{"compound": "BaGe2O4", "space_group": "P21/c", "method": "r²SCAN", "ΔH_f [eV per atom]": -2.13}
{"compound": "CNbO4", "space_group": "P21/c", "method": "r2SCAN+rVV10", "ΔH_f [eV per atom]": -2.17}
{"compound": "BaSc2Sn3", "space_group": "P-3m1", "method": "r²SCAN", "ΔH_f [eV per atom]": -0.59}
{"compound": "Ge2In3", "space_group": "R-3m", "method": "r²SCAN", "ΔH_f [eV per atom]": 0.16}
{"compound": "AgCu2Mg", "space_group": "P3", "method": "r²SCAN", "ΔH_f [eV per atom]": -0.09}
{"compound": "tetragonal O2Zr", "method": "r²SCAN", "ΔH_f [eV per atom]": -3.71, "experiment": "O2Zr (monoclinic, P21/c): formation enthalpy = -1100.6 kJ/mol (298 K)"}
{"compound": "O5Sc2Zr", "space_group": "P-1", "system": "nonmagnetic calculation", "method": "r²SCAN", "ΔH_f [eV per atom]": -3.77}
{"compound": "BeSe2Zn", "space_group": "I-42d", "method": "r2SCAN+rVV10", "ΔH_f [eV per atom]": -0.88}
{"compound": "Ca2MoSe3", "space_group": "P-1", "method": "r2SCAN+rVV10", "ΔH_f [eV per atom]": -1.62}
{"compound": "Br6PoRu", "space_group": "R3", "method": "r2SCAN+rVV10", "ΔH_f [eV per atom]": -0.42}
{"compound": "RuB3", "space_group": "P-6m2", "method": "r²SCAN", "ΔH_f [eV per atom]": -0.19}
{"compound": "CrIn2O3", "space_group": "Pm", "method": "r2SCAN+U", "ΔH_f [eV per atom]": -1.75}
{"compound": "Ga3S4", "space_group": "P-1", "method": "r2SCAN+rVV10", "ΔH_f [eV per atom]": -0.77}
{"compound": "Al4CrCu8GeO14", "space_group": "Cm", "method": "r2SCAN+U", "ΔH_f [eV per atom]": -1.92}
{"compound": "C5TaTc4WZr4", "space_group": "P4mm", "method": "r²SCAN", "ΔH_f [eV per atom]": -0.60}
{"compound": "MoN2Sr", "space_group": "Pna21", "method": "r²SCAN", "ΔH_f [eV per atom]": -0.73}